Simulation summary

DFT (r2SCAN) run on CsCdClBr₂ in P2₁/m, no. 11 finished: mean Cs-site bond distance (CN = 8) = 3.663 Å